{"compound": "Zr₂Fe₃Si(10-10) slab", "space_group": "P6₃/mmc", "method": "DFT (r2SCAN)", "surface formation energy [J m-2]": 2.39}
{"compound": "Ag₅Au₄Sn(1 0 -2) slab", "space_group": "P-1", "method": "DFT (r2SCAN)", "surface formation energy [J m-2]": 0.79}
{"compound": "CdP2", "space_group": "Pna21", "method": "r2SCAN+rVV10", "formation energy [eV per atom]": -0.18}
{"compound": "CaGdAlO4", "space_group": "I4mm", "method": "hybrid DFT (HSE06)", "calculated bandgap [eV]": 4.98, "observed": "CaGdAlO4 (I4/mmm): band gap 4.5 eV (single crystal)"}